At the HISS level, an O vacancy near the interface of HfO2/SiO2 on Si(001) (model 2) (2.8 Å into the amorphous SiO2 from interface 3, the second interface of SiO2 with HfO2, at a site bonded to 2 Si) (remark: one site in one model; the carrier is trapped on other atoms nearby; its rebonding leaves an atom further out short of a bond; the defect moves or rebonds away from this site; not converged with the cell's size; the same calculation in HSE06 missed its lab check) shows a spacing of the (q/q−1) and (q+1/q) charge transition levels, U_eff = ε(q/q−1) − ε(q+1/q), at q = +1 of -2.50 eV.
According to LDA, the polar Pca2₁ phase of ZrO₂ with 3.12 cat.% V and N on 1.56% of anion sites (zero stress, single Zr₃₁VO₆₃N SQS, homogeneous polarization switching via Pbcm, O ions crossing the cation planes) (remark: the same calculation in r2SCAN+rVV10 missed its lab check; real films switch at far lower fields) has an intrinsic coercive field from max. dE/dP along the path, forward switching of 13.8 MV/cm and a backward intrinsic coercive field (maximum-slope estimate from the switching path) of 14.0 MV/cm.